r2SCAN+rVV10 gives the reaction H(g) + H* → H2(g) (abstraction by a radical) at a surface Si atom on H-passivated 4H-SiC(0001) (surface cell area 0.98 nm²) (remark: not checked against measurements) an adsorption energy before reaction (negative if bound) of -0.06 eV, a reaction energy (from the separated reactants to the separated products) of -0.75 eV, a reaction energy (from the separated reactants to the adsorbed products, before desorption) of -0.78 eV and a desorption energy of the gaseous product of 0.03 eV. HSE06-D3(BJ)//r2SCAN+rVV10 gives the reaction O-H* + MoO2Cl2 → O-MoO2Cl* + HCl (first ligand exchange) on hydroxylated hexagonal La2O3(0001) (10.0 OH nm⁻²) (surface cell area 1.20 nm²) (remark: not checked against measurements; a more strongly bound state lies off this path; other bonds change too) an adsorption energy before reaction (negative if bound) of -3.17 eV. rev-vdW-DF2//r2SCAN+rVV10 gives the ligand transfer F* + SiCl4 → Cl* + SiFCl3, which hands Cl to a top Hf atom (originally bonded to 5 F and 3 O) on fluorinated monoclinic HfO2(-111), with 18.3 F per nm² (1.31 nm² cell) (remark: not checked against measurements; the starting site has a lower form; the surface is metastable, as it has a lower form) an adsorption energy before reaction (negative if bound) of -0.35 eV, a reaction energy (from the separated reactants to the adsorbed products, before desorption) of 0.08 eV and a reaction energy (from the separated reactants to the separated products, in the surface's lowest form found) of -0.07 eV. RPBE//r2SCAN+rVV10 gives the reaction SiH2Cl2(g) → SiHCl2* + H* (dissociative adsorption) at the two atoms of one dimer (bare Si and bare Si) on clean Si(001)-2×1, with one Ge atom in the nearest like top site that isn't bonded to the site (2.36 nm² cell) (remark: not checked against measurements) an adsorption energy before reaction (negative if bound) of 0.16 eV and a reaction energy (from the separated reactants to the product) of -1.62 eV. r2SCAN+rVV10 predicts that the etch step (*Si)2(*SiH)SiH + Br2(g) → (*Si)(*SiH)SiHBr + *SiBr (Br2 breaking the Si-Si back bond) on Si(100)-(2×1) slab fully H-capped at the dimers, one H per dimer atom (surface unit cell of 1.18 nm²) (remark: not checked against measurements) has an adsorption energy before reaction (negative if bound) of -0.36 eV, a reaction energy (from the separated reactants to the product) of -1.18 eV and a reaction energy (from the separated reactants to the product, at the best site found) of -1.31 eV. r2SCAN+rVV10 gives the etch step (*N)2(*NH)SiF + NH3(g) → (*N)2SiF(NH2)···*NH2 (NH3 adding across the Si-N back bond (to *NH)) on (0001) surface of β-Si3N4 terminated by NH2 (6.0 nm⁻²) and NH (6.0 nm⁻²) (1.50 nm² supercell) (remark: not checked against measurements) an adsorption energy before reaction (negative if bound) of -0.34 eV and a reaction energy (from the separated reactants to the product) of 1.29 eV. RPBE//r2SCAN+rVV10 predicts that the etch step (*O)SiF3 + H2O(g) → *OH + SiF3(OH)(g) (H2O breaking the last Si-O back bond; once the site has reacted with 1 HF) on hydroxylated α-quartz SiO2(0001) with 9.7 geminal silanols per nm² (surface unit cell of 1.44 nm²) (remark: not checked against measurements) has an adsorption energy before reaction (negative if bound) of 0.31 eV, a reaction energy (from the separated reactants to the separated products) of -0.68 eV, a reaction energy (from the separated reactants to the separated products, at the best site found) of -0.72 eV, a reaction energy (from the separated reactants to the adsorbed products, before desorption) of -0.50 eV and a desorption energy of the gaseous product of -0.18 eV. ωB97M-V//r2SCAN+rVV10 gives the ligand transfer F* + BBr3 → Br* + BFBr2, which hands Br to a top Al atom (originally bonded to 5 F) on α-AlF3(01-12), 5c site (surface unit cell of 1.92 nm²) (remark: not checked against measurements) an adsorption energy before reaction (negative if bound) of -1.13 eV and a reaction energy (from the separated reactants to the adsorbed products, before desorption) of -1.39 eV. ωB97M-V//r2SCAN+rVV10 with a CCSD(T) cluster correction gives the reaction PH3(g) + H* → PH2* + H2(g) (exchange with a surface group; the two bonds swap partners) at a surface Si atom on H-covered Si0.75Ge0.25(001) 2×1 surface, epitaxially strained by −1.0% to match Si (surface cell area 2.36 nm²) (remark: not checked against measurements; one random arrangement of the alloy) an adsorption energy before reaction (negative if bound) of -0.27 eV, a reaction energy (from the separated reactants to the separated products) of -0.24 eV, a reaction energy (from the separated reactants to the adsorbed products, before desorption) of -0.28 eV and a desorption energy of the gaseous product of 0.04 eV. RPBE//r2SCAN+rVV10 gives the etch step (*Ge)2GeF2 + HF(g) → (*Ge)GeF3 + *GeH (HF breaking the Ge-Ge back bond; once the site has reacted with 1 HF) on Ge(111):H (1 H per top Ge) (1.25 nm² supercell) (remark: not checked against measurements) an adsorption energy before reaction (negative if bound) of -0.17 eV and a reaction energy (from the separated reactants to the product) of 0.26 eV. HSE06-D3(BJ)//r2SCAN+rVV10 predicts that the ligand transfer F* + SiCl4 → Cl* + SiFCl3, which hands Cl to a top Hf atom (originally bonded to 6 F) on HfF4(100) (1.52 nm² cell) (remark: not checked against measurements) has an adsorption energy before reaction (negative if bound) of -0.57 eV, a reaction energy (from the separated reactants to the separated products) of -0.29 eV, a reaction energy (from the separated reactants to the adsorbed products, before desorption) of -0.64 eV and a desorption energy of the gaseous product of 0.36 eV. RPBE//r2SCAN+rVV10 gives the reaction AsH3(g) → AsH2* + H* (dissociative adsorption) at the two atoms of one dimer (bare As and bare As) on adsorbate-free c(4×4)β GaAs(001) (dimer located midway along its block, lateral cell area 1.28 nm²) (remark: not checked against measurements) an adsorption energy before reaction (negative if bound) of 0.14 eV. RPBE//r2SCAN+rVV10 gives the reaction In(CH3)3(g) → In(CH3)2* + CH3* (dissociative adsorption; In(CH3)2 goes to the N atom and CH3 to the Ga atom) at two bonded surface atoms (bare Ga and bare N) on clean GaN (10-10) (surface cell area 1.32 nm²) (remark: not checked against measurements) an adsorption energy before reaction (negative if bound) of -0.26 eV and a reaction energy (from the separated reactants to the product) of -1.23 eV. r2SCAN+rVV10 gives the reaction GaCH3(g) + H* → GaH(CH3)* (insertion in a surface bond) at a surface P atom on H-covered In0.5Ga0.5P(001)-2×2 (one H on each dimer, 1.28 nm² cell) (remark: not checked against measurements; one random arrangement of the alloy) an adsorption energy before reaction (negative if bound) of -0.89 eV and a reaction energy (from the separated reactants to the product) of -1.67 eV. RPBE//r2SCAN+rVV10 gives the reaction AsH3(g) → AsH2* + H* (dissociative adsorption) at the two atoms of one dimer (bare Si and bare Si) on clean Si(001)-(2×1) with one Sb atom in the nearest equivalent top-layer site not bonded to the reaction site (surface cell area 2.36 nm²) (remark: not checked against measurements) an adsorption energy before reaction (negative if bound) of -0.36 eV and a reaction energy (from the separated reactants to the product) of -1.91 eV. r2SCAN+rVV10 predicts that the reaction O-HfCl3* + H2O → O-HfCl2(OH)* + HCl (co-reactant's ligand exchange; following O-H* + HfCl4 → O-HfCl3* + HCl; the grafted Hf is bonded to one O and two OH of the surface) on hydroxylated α-Al2O3 substrate, (0001) face, bridging OH site density 15.3 nm⁻² (surface cell area 1.37 nm²) (remark: not checked against measurements) has an adsorption energy before reaction (negative if bound) of -0.78 eV, a reaction energy (from the separated reactants to the separated products) of 0.39 eV, a reaction energy (from the separated reactants to the adsorbed products, before desorption) of -0.17 eV and a desorption energy of the gaseous product of 0.56 eV. r2SCAN+rVV10 predicts that the reaction O-HfCl3* + H2O → O-HfCl2(OH)* + HCl (co-reactant's ligand exchange; following O-H* + HfCl4 → O-HfCl3* + HCl; the grafted Hf is bonded to two O and one OH of the surface) on amorphous Ta2O5 with 4.7 OH/nm² (surface cell area 1.27 nm²) (remark: not checked against measurements; one patch of a glass that a learned potential made) has an adsorption energy before reaction (negative if bound) of -0.95 eV and a reaction energy (from the separated reactants to the separated products, at the best site found) of 0.11 eV. rev-vdW-DF2//r2SCAN+rVV10 predicts that the etch step (*NH)(*O)SiF2 + H2O(g) → (*NH)SiF2(OH) + *OH (H2O breaking the Si-O back bond; once the site has reacted with 1 HF) on a-Si2N2O slab carrying 1.7 NH2, 3.4 OH and 3.4 NH per nm² of surface (at the Si that starts bonded to F at 1.58, F at 1.60, O at 1.62 and N at 1.68 Å, whose 1.62 Å bond breaks, 1.18 nm² cell) (remark: not checked against measurements; one patch of a glass that a learned potential made; one site of one small amorphous model; the surface is metastable, as it has a lower form) has an adsorption energy before reaction (negative if bound) of -0.47 eV and a reaction energy (from the separated reactants to the product, at the best site found) of -0.47 eV. ωB97M-V//r2SCAN+rVV10 predicts that the reaction O-H* + InEt3 → O-InEt2* + C2H6 (first ligand exchange) on hydroxylated wurtzite ZnO(0001) surface with a bridging OH density of 5.6 nm⁻² (surface cell area 1.08 nm²) (remark: not checked against measurements; the polar slab has an unscreened field) has an adsorption energy before reaction (negative if bound) of -1.84 eV, a reaction energy (from the separated reactants to the separated products) of -2.03 eV, a reaction energy (from the separated reactants to the separated products, at the best site found) of -2.33 eV, a reaction energy (from the separated reactants to the adsorbed products, before desorption) of -2.46 eV and a desorption energy of the gaseous product of 0.44 eV. r2SCAN+rVV10 gives the etch step *Zr + *OH + HBr(g) → *Zr-Br + H2O(g) (HBr turning OH into H2O) on hydroxylated monoclinic ZrO2(001), with 7.5 bridging OH per nm² (1.07 nm² supercell) (remark: not checked against measurements) an adsorption energy before reaction (negative if bound) of -0.41 eV, a reaction energy (from the separated reactants to the separated products) of 0.18 eV, a reaction energy (from the separated reactants to the separated products, at the best site found) of 0.05 eV, a reaction energy (from the separated reactants to the adsorbed products, before desorption) of -1.10 eV and a desorption energy of the gaseous product of 1.28 eV. rev-vdW-DF2//r2SCAN+rVV10 gives the reaction GeH4(g) → GeH3* + H* (dissociative adsorption; GeH3 goes to the Ge atom and H to the Ga atom) at the two atoms of one dimer (bare Ge and bare Ga) on clean Ge(001)-2×1 (2.56 nm² cell) (remark: not checked against measurements) an adsorption energy before reaction (negative if bound) of -0.31 eV and a reaction energy (from the separated reactants to the product) of -0.86 eV.